At the RPBE//rev-vdW-DF2 level, splitting of chemisorbed SiH3Br into adsorbed SiH3 and a bromine adatom on Si-terminated Mo5Si3(110) (remark: not checked against measurements) shows a reaction energy (each species adsorbed separately) of -0.88 eV.
According to transition-state theory on optB88-vdW//r2SCAN+rVV10, bis(tert-butylimido)bis(dimethylamido)molybdenum adsorbed on a full inhibitor layer of trimethoxy(propyl)silane (bound by Si(nPr)(OMe)3 → SiC5H13O2* + CH3O*; 1.7 per nm²) on bare TiN(100) (1.78 nm² cell, gas at 10 Pa) (remark: not checked against measurements; its electronic state is in doubt; with estimated vibrations) has a log10 of the equilibrium fractional coverage by the intact molecule, ignoring reactions (250 °C) of -7.5.